Formula & Symmetry & Case & Functional & Result & observed \\
\hline
RuMgB & Fddd & - & PBEsol, quasi-harmonic to first order & average linear thermal expansion coefficient at 300 K (PBEsol) 6.5 ×10⁻⁶ K⁻¹; average α$_L$ (PBEsol, 300–1000 K) 7.8 ×10⁻⁶ K⁻¹; average Grüneisen parameter at 300 K (PBEsol) 1.23; isochoric thermal pressure coefficient at 300 K calculated with the PBEsol functional 3.21 MPa/K & - \\
TlSbO$_3$ & P$\bar{3}$1c & - & G0W0@r2SCAN (with r2SCAN's spin-orbit coupling added) & calculated smallest direct gap from G0W0 with spin-orbit coupling 4.43 eV; calculated direct QP gap minus fundamental QP gap (G_0W_0, SOC included) 0.00 eV & - \\
wurtzite lithium fluoride & - & - & DFT (r2SCAN) & B$_0$ 58 GPa; shear modulus μ 22 GPa; Young's modulus 58 GPa & LiF (Fm-3m): bulk modulus 70 GPa (isothermal, extrapolated to 0 K), Young's modulus 112 GPa; LiF (NaCl structure, Fm-3m): shear modulus 48.82 GPa (polycrystal, 298 K, Voigt-Reuss-Hill average of single-crystal constants, from single-crystal elastic constants) \\
Ga$_3$Pd$_5$Mg$_2$ & R$\bar{3}$m & - & DFT (PBEsol) & net magnetization 0.00 Bohr magnetons per atom & - \\
ThRuP & Pnma & - & r2SCAN, from the optical spectrum & Drude plasma energy ħω_p 2.93 eV & - \\
Ag$_7$O$_8$ & Fm$\bar{3}$m & - & DFT (r2SCAN) & density ρ 6.10 g/cc; energy above the convex hull of competing phases 47 meV atom⁻¹; energy of cohesion 2.95 eV per atom; DOS at the Fermi level 0.50 per eV per atom & - \\
NH$_4$GaF$_3$ & Fm$\bar{3}$m & - & r2SCAN+D4 & net magnetization 0.00 Bohr magnetons per atom & - \\
platinum digermanide (PtGe$_2$) & Pnnm & - & linear response in r2SCAN & electron-phonon coupling constant λ 0.45 & - \\
Ni$_2$SrB$_2$N & I4/mmm & - & DFT (r2SCAN) & ħω_p (r²SCAN) 4.48 eV; 300 K resistivity of 8-nm-wide square nanowires calculated with the r²SCAN functional 48.6 μΩ-cm; phonon-limited resistivity at 77 K from the Ziman formula (r2SCAN) 3.44 μΩ-cm; temperature coefficient of the phonon-limited resistivity at 300 K 0.44 % per K; τ$_{Drude}$ (300 K, r2SCAN) 6.7 fs; resistivity anisotropy ρ$_{max}$/ρ$_{min}$ (r2SCAN) 1.22 & - \\
NbPS & Immm & - & DFT (r2SCAN) & net transport spin polarization along the majority-spin direction 0.0 % & - \\
AuMn$_2$RbAs$_2$ & I4/mmm & - & r2SCAN+rVV10, averaged at 300 K & ⟨m$_h$*⟩ 0.55 m_0 & - \\
La3MgO & Pm-3m & - & PBEsol, quasi-harmonic to first order & average linear thermal expansion coefficient at 300 K (PBEsol) 10.9 ×10⁻⁶ K⁻¹; average α$_L$ (PBEsol, 300–1000 K) 11.8 ×10⁻⁶ K⁻¹; average Grüneisen parameter at 300 K (PBEsol) 1.26; isochoric thermal pressure coefficient at 300 K calculated with the PBEsol functional 1.95 MPa/K & - \\
hydrogen chloride phase III & - & - & r2SCAN+D4 & heat of formation -0.62 eV per atom & - \\
BiC$_2$O$_3$ & C2/m & - & r2SCAN+rVV10 & net magnetization 0.00 Bohr magnetons per atom & - \\
O3-sodium titanium disulfide & R$\bar{3}$m & - & DFT (r2SCAN) & density ρ 3.05 g/cc; energy above the convex hull of competing phases -39 meV atom⁻¹; energy of cohesion 4.52 eV per atom; DOS at the Fermi level 0.26 per eV per atom & - \\
AgO$_2$ & P4$_2$/mmc & - & DFT (r2SCAN) & mean atomic volume 15.6 A^3/atom & - \\
LuNi2B & P6222 & - & DFT (r2SCAN) & density ρ 9.84 g/cc; energy above the convex hull of competing phases 18 meV atom⁻¹; energy of cohesion 5.51 eV per atom; DOS at the Fermi level 0.25 per eV per atom & - \\
tungsten thiotetrabromide (WSBr$_4$) & I4 & gap: HSE06 & the Bethe-Salpeter equation (on r2SCAN's bands, from HSE06's gap) & E$_{opt}$ (lowest bright exciton, band gap from HSE06) 1.67 eV & - \\
LuLiTe$_2$ & R$\bar{3}$m & - & hybrid DFT (HSE06) & calculated minimum direct band gap 3.16 eV & - \\
ordered K$_{0.5}$Na$_{0.5}$H & I4$_1$/amd & - & HSE06+D3 & mean atomic volume 16.9 A^3/atom & - \\
CsGe$_2$Br$_5$ & Cm & - & DFT (r2SCAN) & lowest direct bandgap of the r²SCAN bands used as model input 1.64 eV & - \\
AgMg$_2$Li & Fm$\bar{3}$m & - & phonons alone in r2SCAN, at 300 K & electron mean free path λ at 300 K (r2SCAN) 21.3 nm & - \\
ZnBaCl$_4$ & Pnna & - & r2SCAN+rVV10 & highest Γ-point phonon frequency without LO–TO splitting 307 cm-1; wavenumber of the most intense Raman band in the 120–400 cm⁻¹ region 292 cm-1; Raman scattering efficiency of the strongest peak in the 120–400 cm⁻¹ range 53.2 10⁻⁹ per cm and steradian; total Raman scattering efficiency in the 120–400 cm⁻¹ range (excluding LO modes) 178.9 10⁻⁹ per cm and steradian; area of the most intense Raman band in the 120–400 cm⁻¹ range as a percentage of the full-spectrum area 24 % & - \\
strontium peroxide (SrO$_2$) & I4/mmm & - & DFT (r2SCAN) & high-frequency dielectric constant 3.10; lowest optical phonon frequency at Γ 114 cm-1; highest Γ-point phonon frequency including LO–TO splitting 928 cm-1; average frequency of the IR-active modes 188 cm-1 & - \\
copper(II) telluride (CuTe) & P$\bar{3}$m1 & - & anisotropic Eliashberg theory in PBEsol & superconducting critical temperature T$_c$ (anisotropic Migdal–Eliashberg) 0.4 K & - \\
HgCa$_2$N & P6$_3$/mmc & - & r2SCAN+rVV10 & total solar absorptance of a smooth, flat surface 49 %; plasmonic figure of merit −ε′/ε″ at 1550 nm 1.92; power reflection coefficient at 1550 nm 71 %; light transmittance τ$_v$ of a layer of thickness 10 nm under daylight illumination 53 %; absolute reflectance anisotropy between polarizations at 1550 nm 43 points; ω$_p$,mid/ω$_p$,max (principal values) 1 & - \\
CaOHF & P2$_1$/m & - & DFT (r2SCAN) & mean atomic volume 11.3 A^3/atom & - \\
AlSiSe$_3$ & R$\bar{3}$ & - & hybrid DFT (HSE06) & calculated minimum direct band gap 3.06 eV & - \\
LiCd$_2$SbI$_2$ & I$\bar{4}$m2 & - & hybrid DFT (HSE06) & calculated minimum direct band gap 1.91 eV & - \\
CsTi$_2$P$_3$O$_{10}$F$_4$ & P2/c & - & DFT (r2SCAN) & mean atomic volume 15.9 A^3/atom & - \\
Ca$_3$Sr$_3$P$_2$N$_2$ & R32 & - & DFT (PBEsol) & calculated minimum direct band gap 0.92 eV & - \\
LaPd5 & Cmmm & - & isotropic Eliashberg theory in PBEsol & superconducting transition temperature from isotropic Eliashberg theory 0.0 K & - \\